Relaxed structures from a DFT study of cleavage through a sheet of Ti on Ir sites in the (111) plane of Ir (Fm-3m); 3.91 Ti per nm² or 1 per 4 primitive cells of the plane, neutral cell, cut between atomic planes 2.22 Å apart

They can include metastable forms, forms that only their symmetry keeps from distorting, and reference structures, such as a clean host or a free molecule. Many lattices were held, and may come from another functional. Learned potentials proposed many of the starting structures, and made any amorphous part.

A slab (27 Ir and 1 Ti atoms), relaxed in r2SCAN with the first 4 atoms held:
28
Lattice="5.4355 0 0 2.7177 4.7073 0 0 0 25.8" pbc="T T F"
Ir 1.359 0.784 12.907
Ir 4.077 0.784 12.907
Ir 2.718 3.138 12.907
Ir 5.436 3.138 12.907
Ir 1.359 0.784 6.3
Ir 4.077 0.785 6.303
Ir 2.72 3.137 6.303
Ir 5.435 3.137 6.303
Ir 2.72 1.569 8.463
Ir 5.434 1.569 8.463
Ir 4.077 3.92 8.463
Ir 6.795 3.922 8.466
Ir 1.359 2.354 10.674
Ir 4.077 2.353 10.685
Ir 2.718 4.706 10.674
Ir 5.437 4.706 10.674
Ir 2.717 1.568 15.144
Ir 5.437 1.568 15.144
Ir 4.077 3.923 15.144
Ir 6.795 3.922 15.084
Ir 0.011 0.006 17.367
Ir 2.708 0.006 17.367
Ir 1.359 2.341 17.367
Ir 4.077 2.353 17.395
Ir 4.077 0.806 19.518
Ir 2.737 3.127 19.518
Ir 5.417 3.127 19.518
Ti 1.359 0.784 19.594

A periodic cell of the crystal with a sheet of the guest (Ir27Ti), relaxed in r2SCAN:
{"group": "R-3m", "cell": {"a": 5.435, "c": 46.708}, "sites": [["Ir", "6c", 0, 0, 0.1429], ["Ir", "6c", 0, 0, 0.2861], ["Ir", "6c", 0, 0, 0.4296], ["Ir", "9e", 0, 0.5, 0], ["Ir", "18h", 0, 0.5, 0.5716], ["Ir", "18h", 0.0002, 0.5001, 0.286], ["Ir", "18h", 0.0003, 0.5002, 0.8572], ["Ti", "3a", 0, 0, 0]]}
